First-principles data

- Si<sub>3</sub>H<sub>8</sub>* + F* → SiH<sub>3</sub>SiH<sub>2</sub>SiH<sub>2</sub>* + HF* on the Si-terminated (10-11) surface of hexagonal MoSi<sub>2</sub>: harmonic transition-state theory on rev-vdW-DF2 (remark: this method missed its lab check on barriers; the surface itself rearranges) log10 of the forward reaction rate per site in s⁻¹ at unit coverages and 200 °C -4.2, log10 of the forward reaction rate per site in s⁻¹ at unit coverages and 300 °C -1.3, log10 of the forward reaction rate per site in s⁻¹ at unit coverages and 400 °C 0.7
- clean GaAs(111)A-(2×2) surface, reaction Si2H6(g) → SiH3* + SiH3* (dissociative adsorption; SiH3 goes to the Ga atom and SiH3 to the As atom) at two bonded surface atoms (bare Ga and bare As), surface supercell of 1.66 nm²: rev-vdW-DF2//r2SCAN+rVV10 (remark: r2SCAN+rVV10 missed its lab check on barriers) energy barrier measured from the adsorbed state 1.68 eV, relative energy of the transition state (zero = separated reactants) 1.35 eV, backward reaction barrier 1.48 eV, max(E<sub>j</sub> − E<sub>i</sub>) over all states i and later states j of the reaction path 1.68 eV
- amorphous indium zinc oxide with an atomic In:Zn ratio of 1:5, O atom (of a hydroxyl; neighbours Zn at 2.06 Å (which has 4 O), Zn at 2.07 Å (4 O), Zn at 2.09 Å (4 O); H at 0.970 Å; 0.97 Å from the defect) at interstitial H (charge +1; as a hydroxyl; nearest metals Zn at 2.4 Å, Zn at 2.5 Å, Zn at 2.5 Å, Zn at 2.6 Å and Zn at 2.7 Å), convolved with a 1 eV broadening function, energies calibrated on the observed peak of ZnO: r2SCAN with a full core hole (remark: not checked against measurements; a learned potential made the glass; includes a lasting rearrangement of the glass) oxygen K-edge photoabsorption cross section at peak 1 of 2 1.40 Mb, O K-edge XAS peak cross-section (peak 2 of 2) 0.54 Mb
- SiF<sub>3</sub>-H + ClO⁻ reaction (Si–H oxidation in water), 1 M etchant, +3 explicit H2O, multi-step oxidation: DLPNO-CCSD(T)/CBS//B3LYP-D4 plus ωB97M-V/SMD solvation (remark: this method missed its lab check; the change with temperature is unreliable; only the oxidant's O transfer was searched, and its Cl transfer may be much faster) log10 of the Eyring rate constant per bond (s⁻¹) at 80 °C and 1 M etchant 3.2
- amorphous oxide with a metal composition of In:Ga:Zn = 1:1:4, Ga atom (bonded to 4 O; 3.76 Å from the defect) at an O vacancy (charge +2; the missing O was bonded to 4 Zn; nearest metals Zn at 1.9 Å, Zn at 2.0 Å, Zn at 2.2 Å, Zn at 2.5 Å and Zn at 3.4 Å): DFT (r2SCAN) (remark: such values missed their lab check; a learned potential made the glass; includes a lasting rearrangement of the glass) ⁷¹Ga NMR quadrupolar coupling parameter C_Q -10.8 MHz, electric field gradient asymmetry parameter 0.36
- amorphous indium gallium oxide with an atomic In:Ga ratio of 1:5, Ga atom (neighbours O at 1.79, 1.80, 1.85 and 1.95 Å; nearest metal Ga at 2.73 Å; 2.97 Å from the defect) at interstitial H (charge +1; as a hydroxyl; nearest metals Ga at 2.4 Å, In at 2.6 Å, Ga at 2.7 Å, Ga at 2.9 Å and Ga at 3.0 Å): HSE06 ΔSCF on r2SCAN geometries (remark: not checked against measurements; a learned potential made the glass; without the cell's charged background, about 0.2 eV higher per unit of positive charge) gallium 2p core-level binding energy minus its mean value in the film without defects 0.02 eV
- hydroxylated α-Al<sub>2</sub>O<sub>3</sub>(0001) surface with 15.3 bridging OH groups per nm², C atom (in C4H10AlO; bonded to 2 H, C and Al) of the adsorbed product of the step O-AlEt2* + H2O2 → O-AlEt(OEt)* + H2O (earlier: AlEt3 monomer binds at O-H and loses Et as C2H6), adsorbate coverage of 0.73 per nm²: r2SCAN on r2SCAN+rVV10 geometries (remark: the product may have lower forms) C Bader charge (ground state) -0.60 e, atoms-in-molecules (AIM) charge on C with the core vacancy present and its charge counted -1.30 e, adsorbate Bader electron gain in the core-hole state (overstates charge transfer) 0.10
- monoclinic HfO2 in P21/c, N on O's site next to N on O's site, on the O site with 3 Hf neighbours at a mean 2.08 Å and the O site with 3 Hf neighbours at a mean 2.08 Å, net spin 0 μB at charge 0 and 1 μB at charge -1, in a metastable form at charge -1: DFT (r2SCAN) (remark: it has rearranged away from the named sites; one charge is never the lowest (negative U); such values missed their lab check) energy released on relaxing charge state 0 from the equilibrium geometry of charge state -1 to its own 1.20 eV, Huang–Rhys factor S for relaxation in charge state 0 from the geometry of charge state -1 42, effective mode energy in charge state 0, one-dimensional 0/-1 configuration coordinate 24 meV, effective mode energy in charge state -1, one-dimensional 0/-1 configuration coordinate 22 meV
- ZnO (P63mc) with As on 1.39% of the Zn sites (5.9×10²⁰ cm⁻³), periodic array of neutral dopants, at the undoped r2SCAN lattice, site symmetry m, no spin-orbit coupling: TASK on r2SCAN geometries (remark: not checked against measurements; another form is close in energy, and other methods may prefer it) E<sub>F</sub> − E<sub>CBM</sub> of the pure host at equal electron concentration with a homogeneous compensating background charge 0.793 eV
- rutile SnO<sub>2</sub> in No. 136, vacancy–Zn defect pair (Vac<sub>O</sub>–Zn<sub>Sn</sub>), charge +1, spin 1/2, about Cs symmetry, nucleus: Sn with 6 O at 2.01 to 2.08 Å, 4.72 Å from the atom with the most spin: hybrid DFT (HSE06) spin density integrated over the atom's Voronoi cell 0.000 electrons
- 2H-WS<sub>2</sub>, H in an interstitial position (H<sub>i</sub>), μ<sub>tot</sub>(q = 0) = 1 μB, μ<sub>tot</sub>(q = -1) = 0 μB: HISS (remark: such barriers missed their lab check, and real ones can be far lower) classical activation energy for electron capture at charge 0, from the CC diagram 0.06 eV, Marcus barrier for conduction-band electron capture by the 0 charge state 0.09 eV
- H/Mo(100) with 7.6 H atoms nm⁻² adsorbed on the originally clean surface, removal of one surface atom as Mo(g), cell area 0.79 nm²: r2SCAN+rVV10 (remark: not checked against measurements; an upper bound; r2SCAN+rVV10's magnetism here may be an artefact) removal energy of the most easily removed site found, with surface species providing any ligands 6.30 eV
- amorphous indium gallium oxide with an atomic In:Ga ratio of 3:1, In atom (bonded to 5 O; to 6 O without the defect; 3.23 Å from the defect) at interstitial H (charge +1; as a hydroxyl; nearest metals In at 2.6 Å, In at 2.6 Å, In at 2.6 Å, In at 2.8 Å and In at 3.2 Å): DFT (r2SCAN) (remark: such values missed their lab check, which had only other elements; a learned potential made the glass; includes a lasting rearrangement of the glass) ¹¹⁵In quadrupolar coupling constant C_Q -356 MHz, electric field gradient asymmetry parameter 0.41
- oxygen-vacancy–nitrogen complex near the interface of Al<sub>2</sub>O<sub>3</sub>-capped GaN(0001), 1.1 Å into amorphous Al<sub>2</sub>O<sub>3</sub> from interface 2 (N face, (000-1), of GaN): DFT (r2SCAN) (remark: one site in one model; the defect moves or rebonds away from this site; not checked against measurements) energy change upon passivation, with atoms supplied by or released as N<sub>2</sub> molecules and the Fermi energy at the center of the GaN bandgap (negative when exothermic) -1.34 eV, passivation reaction energy (negative if exothermic) from NH<sub>3</sub>, releasing 3/2 H<sub>2</sub>, Fermi level at mid-gap of GaN -0.35 eV
- interstitial O near the a-HfO<sub>2</sub>/a-SiO<sub>2</sub> interface, 1.3 Å into amorphous HfO<sub>2</sub> from interface 1, bonded to 3 Hf at charge +1 and to 1 Hf + 1 Si at charge -2: hybrid DFT (HSE06) (remark: one site in one model; a metastable level; includes a wider rearrangement of the stack; the defect moves or rebonds away from this site; not converged with the cell's size; its depth differs with its charge; this method missed its lab check) trap energy E<sub>T</sub> − E<sub>V</sub> for the 0/-1 transition, with respect to the a-HfO<sub>2</sub> valence band 2.09 eV, E<sub>CBM</sub>(a-HfO<sub>2</sub>) − ε(0/-1) 3.47 eV, trap energy E<sub>T</sub> − E<sub>V</sub> for the 0/-1 transition, with respect to the a-SiO<sub>2</sub> valence band 2.90 eV, E<sub>CBM</sub>(a-SiO<sub>2</sub>) − ε(0/-1) 4.57 eV
- CH<sub>3</sub>CH(CH<sub>3</sub>)OH* → CH<sub>3</sub>CH(CH<sub>2</sub>)OH* + H* on acac-precovered Rh(111) (1.9 acac/nm²), 1.57 nm² cell, acac: acetylacetonate: harmonic transition-state theory on rev-vdW-DF2 (remark: this method missed its lab check on clean surfaces' barriers; any barrier to entering the layer is left out; may be too fast, as any rise to the separated fragments isn't counted) log10 of the reactive sticking probability at 300 °C, assuming no blocking by the layer -1.4